Calculated properties

Q: What does PBEsol give for trigonal In5AlAs2Sb4 (P3m1) (biaxial ε_∥ = -2%, (0001) plane)?
A: The lowest optical phonon at the zone centre (negative if imaginary) is 22.59 cm⁻¹.